DFT results

1. Co2ZrBSi (I4mm, #107): SevenNet-l3i5 (machine-learned potential) compression modulus 213 GPa